DFT results

According to HSE06+D3(BJ), trigonal Hf₂Se₈SnZr [P3m1, trigonal] has a calculated direct gap Eg,dir of 1.724 eV.
According to DFT-LDA, orthorhombic O₂Sr [Immm, orthorhombic] has a calculated direct gap Eg,dir of 2.106 eV.
According to HSE06 hybrid DFT, Ag3AuS2 [R-3m] has a calculated direct gap Eg,dir of 2.686 eV.
At the r2SCAN meta-GGA level, tetragonal CsMg₂RbSb₂ [P4mm, tetragonal] shows a calculated direct gap Eg,dir of 1.392 eV.